tetragonal InBi [P4/nmm] by DFT-r2SCAN => shear modulus 13 GPa, Young's modulus 35 GPa